Crystal & Method & Remark & log k upper limit (base 10, k in s⁻¹) at 300 °C and 100 Pa N2 \\
\hline
gas-phase reaction CF2C(OH)CHC(CF3)OH → CF3C(O)CHC(CF2)OH + H & a collision-limit estimate on PBE0-D3(BJ) with Lindemann falloff & not checked against measurements & -8.3 \\
the gas-phase reaction CoF2 → CoF + F & a collision-limit estimate on CCSD(T)//PBE0-D3(BJ) with Lindemann falloff & not checked against measurements; the program warned about an electronic state; a large T1 diagnostic & -38.8 \\
the gas-phase reaction CuO → Cu + O & a collision-limit estimate on CCSD(T)//PBE0-D3(BJ) with Lindemann falloff & not checked against measurements; a large T1 diagnostic; the program warned about an electronic state & -17.8 \\
gas-phase reaction RuH2(PF3)4 → RuH2(PF3)3 + PF3 & a collision-limit estimate on ωB97M(2)//PBE0-D3(BJ) with Lindemann falloff & not checked against measurements & 1.3 \\